Simulation summary

## GeN8Si5 (Pm)
PBEsol results
calculated largest gap near E_F: 3.872 eV
calculated energy separation between the highest filled and lowest empty states: 3.872 eV

## B1 strontia (110) surface, 3.6 Å slab
HSE06 results
E_vac − E_VBM: 4.0 eV

## Mo3S5Se (Cm)
PBE+D3(BJ) results
calculated largest gap near E_F: 0.730 eV
calculated energy separation between the highest filled and lowest empty states: 0.730 eV

## WAs2 (tungsten diarsenide) (C2/m), (100) face, 16.0 Å slab
r2SCAN results
remark: doubtful: it includes the strain energy of another functional's geometry
E_surf: 1.2 J/m²

## AgMgY (P31m), substitutional zirconium impurity at the yttrium site (Zr_Y), sublattice concentration 1/9
AM05 results
N(E) within ~0.4 eV of E_F: 0.871 states/eV per atom

## isoferroplatinum (FePt3)
LDA results
max. atomic spin moment m_s: 3.064 μ_B
experiment: ordered moment = 3.3 μB (Cu3Au type, for Fe, 0 K, saturation moment)

## BP (boron phosphide) (R-3m), substitutional germanium impurity at the phosphorus site (Ge_P), dopant: Ge, 6.25%
PBE results
remark: doubtful
calculated largest gap near E_F: 0.526 eV
experiment: undoped BP (F-43m): band gap = 2.1 eV

## S4TiZr (P21/m), neutral missing sulfur atom (V_S) (next to 1 Ti and 2 Zr), 24 atoms per supercell
PBEsol results
mean radial displacement of the defect's first coordination shell (positive outward): 0.287 Å
maximum displacement of a host atom from its unrelaxed position: 0.476 Å

## AlInO3 (C2/m)
PBEsol results
density: 5.325 g/cm^3
mean distance to the closest neighbouring atom: 1.843 Å
a-axis length: 12.84 Å
lattice constant b: 3.172 Å
lattice constant c: 5.926 Å
β (conventional cell): 101.2 °

## AuCuF2O4 (C2), atomically thin sheet, layer count 1
PBE+D3(BJ) results
calculated minimum direct band gap: 1.053 eV

## CdIn4MgS8 (F-43m)
HSE03 results
calculated energy gap: 2.3 eV

## Si4TiZr3 (Pm), substitutional indium impurity at the silicon site (In_Si) (site 2 of 4), sublattice concentration 1/16
rSCAN results
N(E) within ~0.4 eV of E_F: 0.345 states/eV per atom